First-principles data

When ordered PbS0.75Se0.25 in R-3m, rhombohedral (-0.8% uniaxial deformation along [0001]) is calculated with PBE, the energy relative to the unstrained structure is 0.285 meV/atom and the uniaxial normal stress (compression negative) is -0.407 GPa.
We ran PET-MAD-S 1.6 (machine-learned potential) on Pb2LiO6I in Fm-3m, cubic (ε_biax = +3% in the (111) plane, all other strains zero) and found that its energy relative to the unstrained structure is 13.50 meV/atom and its direction-averaged in-plane stress σip (positive for tension) is 4.701 GPa.
When Ti8CN3 in P2/m, monoclinic (+4.5% uniaxial deformation along [010]) is calculated with GFN1-xTB (tight binding) (remark: doubtful: it relaxed to a cell whose proportions differ from the given one's by over 8%), the energy relative to the unstrained structure is 15.94 meV/atom and the uniaxial normal stress (compression negative) is 8.480 GPa.
When Zn2SiGeP4 in Pc, monoclinic (under biaxial strain of +2.4% in the (010) plane) is calculated with r²SCAN, the energy relative to the unstrained structure is 13.18 meV/atom and the direction-averaged in-plane stress σip (positive for tension) is 4.392 GPa.
When InPdLu in P-62m, hexagonal (under biaxial strain of -1% in the (0001) plane) is calculated with PET-MAD-S 1.6 (machine-learned potential), the energy relative to the unstrained structure is 1.021 meV/atom and the direction-averaged in-plane stress σip (positive for tension) is -0.783 GPa.
When Ag5NiSn2 in Pmm2 (-1% uniaxial strain along [100]) is calculated with PET-OMat-S (machine-learned potential), the energy relative to the unstrained structure is 0.359 meV/atom and the uniaxial normal stress (compression negative) is -0.647 GPa.
When AlGaIn4Sb6 in Cm, monoclinic (+3% axial strain along [100] at fixed cross-section) is calculated with PET-OMat-S+D3(BJ) (machine-learned potential), the energy relative to the unstrained structure is 5.651 meV/atom and the uniaxial normal stress (compression negative) is 1.799 GPa.
When CuAu-ordered copper indium diselenide (under biaxial strain of -2% in the (001) plane) is calculated with PBEsol+D3, the energy relative to the unstrained structure is 3.447 meV/atom and the direction-averaged in-plane stress σip (positive for tension) is -1.155 GPa.